Simulation summary

crystal  space group  method  result
Cs2RbAmF6  R-3m  r²SCAN  volume 24.4 Å³/atom
Ti₆AgBi₂  P6̄2m  r²SCAN  nearest neighbours (Ti–Ag) 2.59 Å; nearest neighbours (Ti–Bi) 2.84 Å
Rb2GeI2Cl2  I4/mmm  r2SCAN+rVV10  energy above hull 0.0 meV/atom; cohesive energy 3.06 eV/atom; density 3.83 g/cm³; formation energy with spin-orbit coupling -1.443 eV/atom
CdZn4Se5  P3m1  r2SCAN shifted to the HSE06 gap  refractive index at 589 nm (across c) 2.66; refractive index at 589 nm (along c) 2.72
Mg₆Rh₅Cu  Immm  r²SCAN  nearest neighbours (Mg–Rh) 2.64 Å; nearest neighbours (Mg–Cu) 2.70 Å
CaIr4P3  P4/mmm  r²SCAN  nearest neighbours (Ir–P) 2.33 Å; nearest neighbours (Ca–P) 3.07 Å
Ti₅Ru₄Zn  P4/mmm  r²SCAN  states at the Fermi level 0.21 per eV per atom
Mg₂Pt₅Si  Pbam  r²SCAN  volume 14.7 Å³/atom
RbPtGe₂  Cmcm  r²SCAN  mean Bader basin volume (Rb) 27.2 Å³; mean Bader basin volume (Pt) 25.2 Å³; mean Bader basin volume (Ge) 23.6 Å³
Ta₅GaSn₂  I4/mcm  r²SCAN  mean interband ε2 from 800 to 2500 nm 33
BaNi3Au2  P6/mmm  r²SCAN  interband ε2 (0.5 eV) 40; interband ε2 (0.75 eV) 35; interband ε2 (1 eV) 29; interband ε2 (1.25 eV) 27; interband ε2 (1.5 eV) 23; interband ε2 (2 eV) 18
NaIO3  Pnma  HSE  calculated least direct gap 5.36 eV; calculated band gap with spin-orbit coupling 5.06 eV; calculated least direct gap with spin-orbit coupling 5.31 eV
SrLa₂GeN₄  Cmcm  r²SCAN  distance to the next valence band 0.00 eV
La4PtGa  P21/m  r²SCAN  states at Fermi level with spin-orbit coupling 0.94 per eV per atom
Hf₂NbC₃  P3̄m1  r²SCAN  unscreened plasma energy of free electrons 4.79 eV; least unscreened plasma energy over polarisations 4.66 eV; lowest plasmon 21.93 eV; sunlight absorbed by an opaque piece 52 %; daylight through a 10 nm film 40 %; width of hyperbolic range 0.00 eV
ZrCo₄Sn  F4̄3m  r²SCAN  permittivity at 633 nm (ε1) -4.9; permittivity at 633 nm (ε2) 34